DFT results

Within harmonic transition-state theory on RPBE//rev-vdW-DF2, the elementary step N(CH3)2* + * → CH3NCH2* + H* on tetragonal WSi2(112) with Si termination (remark: the surface itself rearranges) is found to have a log10 of the backward rate constant in s⁻¹ (300 °C, per site at unit coverages) of 5.5. Al(N(CH3)2)2* + TiCl4* → Al(N(CH3)2)2Cl* + TiCl3* on the Al-terminated γ-TiAl(110) surface was studied in harmonic transition-state theory on rev-vdW-DF2 (remark: this method missed its lab check on barriers; the program warned about an electronic state; close to its periodic image, so may depend on the cell's size), where its log10 of the backward rate constant in s⁻¹ (300 °C, per site at unit coverages) equals 10.4. the reaction Cu(P(CH3)3)(acac)* → Cu(acac)* + P(CH3)3* on Al-terminated θ-CuAl2(001) (acac: acetylacetonate) was studied in harmonic transition-state theory on RPBE//rev-vdW-DF2 (remark: the surface itself rearranges; the barrier may be far too high, as the path may not begin at the reactant's lowest pose), where its log10 of the backward rate constant in s⁻¹ (300 °C, per site at unit coverages) equals 6.5. Within harmonic transition-state theory on optB88-vdW//rev-vdW-DF2, the reaction MoH2Cp2* → MoH2(Cp)* + (Cp)* on Si-terminated tetragonal MoSi2(112) (remark: the same calculation in rev-vdW-DF2 missed its lab check on barriers; the surface itself rearranges; DFT didn't follow the whole path) is found to have a log10 of the backward rate constant in s⁻¹ (300 °C, per site at unit coverages) of -7.1. the reaction Al(N(CH3)2)2(iPr-amd)* → Al(N(CH3)2)(iPr-amd)* + N(CH3)2* on Al/Co-terminated CoAl(110) (iPr-amd: N,N'-diisopropylacetamidinate) was studied in harmonic transition-state theory on RPBE//rev-vdW-DF2, where its log10 of the backward rate constant in s⁻¹ (300 °C, per site at unit coverages) equals -0.3 and its log10 of the reaction probability per collision from the gas (300 °C) equals -18.8. the formation of SiCl3* and H* from SiHCl3* on the Co/Si-terminated CoSi(100) slab with O preadsorbed at an areal density of 7.7 nm⁻² (1.17 nm² cell) was studied in harmonic transition-state theory on optB88-vdW//rev-vdW-DF2 (remark: the same calculation in rev-vdW-DF2 missed its lab check on clean surfaces' barriers; the surface itself rearranges; the layer rearranges into a lower form than its reference; an adsorbed state may be short-lived; the layer has a lower arrangement that the search missed; counts from the reactant's rearranged layer; the barrier may be too low, as DFT didn't follow the whole path), where its log10 of the backward rate constant in s⁻¹ (300 °C, per site at unit coverages) equals 0.4. H abstraction from adsorbed SiH3OC(CH3)(CHC(CH3)(O)), giving SiH2OC(CH3)(CHC(CH3)(O))* + H*, on Mo(321) was studied in harmonic transition-state theory on rev-vdW-DF2 (remark: this method missed its lab check on barriers; it probably has a faster way to split), where its log10 of the backward rate constant in s⁻¹ (300 °C, per site at unit coverages) equals -0.4 and its log10 of the reaction probability per collision from the gas (300 °C) equals 0.0. the reaction HCl* → Cl* + H* on Rh(111) precovered with 6.0 N per nm² (1.01 nm² cell) was studied in harmonic transition-state theory on rev-vdW-DF2 (remark: this method missed its lab check on clean surfaces' barriers; the layer rearranges into a lower form than its reference; the layer has a lower arrangement that the search missed), where its log10 of the backward rate constant in s⁻¹ (300 °C, per site at unit coverages) equals 7.9. the SiH3OH* fragmentation step giving SiH3* + OH* on an Ru(0001) slab was studied in harmonic transition-state theory on optB88-vdW//rev-vdW-DF2 (remark: the same calculation in rev-vdW-DF2 missed its lab check on barriers; it probably has a faster way to split; only an estimate, as no saddle converged; a reactant or product has no intact minimum), where its log10 of the backward rate constant in s⁻¹ (300 °C, per site at unit coverages) equals 6.5. CHC(CH)N* → CHCCH* + N* on Si-terminated CoSi2(111) with 16.1 Si/nm² preadsorbed (1.12 nm² cell) was studied in harmonic transition-state theory on optB88-vdW//rev-vdW-DF2 (remark: the same calculation in rev-vdW-DF2 missed its lab check on clean surfaces' barriers; the surface itself rearranges; the products may have a lower form, or attract), where its log10 of the backward rate constant in s⁻¹ (300 °C, per site at unit coverages) equals 1.2. Within harmonic transition-state theory on RPBE//rev-vdW-DF2, the reaction SiC* → C* + Si* on Si-terminated C54-TiSi2(111) (remark: the surface itself rearranges) is found to have a log10 of the backward rate constant in s⁻¹ (300 °C, per site at unit coverages) of 6.7. Within harmonic transition-state theory on rev-vdW-DF2, the reaction Ru(tmm)(CO)2* → Ru(tmm)(CO)* + CO* on Al-terminated RuAl(100) (tmm: trimethylenemethane) (remark: this method missed its lab check on barriers; the barrier may be far too high, as the path may not begin at the reactant's lowest pose) is found to have a log10 of the backward rate constant in s⁻¹ (300 °C, per site at unit coverages) of 8.4. surface decomposition of CH3NCH2* to CH3NCH* + H* on the Al termination of Al3Ta(110) was studied in harmonic transition-state theory on rev-vdW-DF2 (remark: this method missed its lab check on barriers; a lower minimum than the products' lies just after the saddle), where its log10 of the backward rate constant in s⁻¹ (300 °C, per site at unit coverages) equals 8.6. surface decomposition of Al(CH3)2ClI* to Al(CH3)2I* + Cl* on the Al termination of Al3Ti(110) was studied in harmonic transition-state theory on RPBE//rev-vdW-DF2 (remark: an adsorbate has partly split; a lower path, on which other bonds change too, may exist), where its log10 of the backward rate constant in s⁻¹ (300 °C, per site at unit coverages) equals 8.3.